First-principles data

r2SCAN+rVV10 predicts that the cesium rhodium chloride Cs2RhCl6 (space group I4/mmm) has a calculated density of 3.76 g cm⁻³, an E_compound − E_competing phases of -18 meV/atom and an atomization energy per atom of 3.26 eV/atom.
r2SCAN+U predicts that the rubidium potassium cobalt oxide RbKCoO3 (space group Ama2) has a calculated density of 3.39 g cm⁻³.
DFT (r2SCAN) gives hexagonal Ta5Si3 a calculated density of 12.90 g cm⁻³, an E_compound − E_competing phases of 122 meV/atom, an atomization energy per atom of 7.27 eV/atom and a density of states at the Fermi level of 0.54 per eV per atom. As measured, it has a density of 13060 kg/m³, or 13.06 g/cm³ (hexagonal).
DFT (r2SCAN) gives Gd2 O2 Se1 (space group P-3m1) a calculated density of 7.83 g cm⁻³, an E_compound − E_competing phases of -105 meV/atom and an atomization energy per atom of 6.59 eV/atom.
DFT (r2SCAN) gives the calcium platinum arsenide CaPt3As2 (space group Imma) a calculated density of 11.54 g cm⁻³, an atomization energy per atom of 4.68 eV/atom and a density of states at the Fermi level of 0.41 per eV per atom.
DFT (r2SCAN) predicts that As1 Mn2 Na1 S1 (space group P3m1) has a calculated density of 3.85 g cm⁻³, an E_compound − E_competing phases of 27 meV/atom and an atomization energy per atom of 3.50 eV/atom.
DFT (PBE) predicts that Li2Tl intermetallic (space group Cmcm) has a calculated density of 6.21 g cm⁻³, an E_compound − E_competing phases of -5 meV/atom, an atomization energy per atom of 1.98 eV/atom and a density of states at the Fermi level of 0.295 per eV per atom.
r2SCAN+D4 predicts that H3 I1 Si1 (space group P21/c) has a calculated density of 2.67 g cm⁻³ and an E_compound − E_competing phases of -16 meV/atom.
DFT (PBE) predicts that Ta2ReOs intermetallic (space group Fm-3m) has a calculated density of 18.83 g cm⁻³, an E_compound − E_competing phases of 0 meV/atom, an atomization energy per atom of 8.47 eV/atom and a density of states at the Fermi level of 0.65 per eV per atom.
DFT (r2SCAN) predicts that Na2AgBi intermetallic (space group F-43m) (NM calculation) has a calculated density of 6.38 g cm⁻³, an atomization energy per atom of 2.14 eV/atom and a density of states at the Fermi level of 0.008 per eV per atom.
r2SCAN+rVV10 gives chalcopyrite AgGaSe2 (space group I-42d) a calculated density of 5.69 g cm⁻³, an E_compound − E_competing phases of -28 meV/atom and an atomization energy per atom of 3.42 eV/atom. Experimentally, AgGaSe2 (I-42d) has a density of 5.7 g/cm³ (chalcopyrite, 298 K) and a cohesive energy of 3.651 eV per atom (mass spectrometry).
r2SCAN+rVV10 predicts that chalcopyrite AgInSe2 (space group I-42d) has a calculated density of 5.72 g cm⁻³, an E_compound − E_competing phases of -18 meV/atom and an atomization energy per atom of 3.30 eV/atom. In the lab, it shows a density of 5.8 g/cm³ (chalcopyrite) and a cohesive energy of 3.122 eV per atom (mass spectrometry).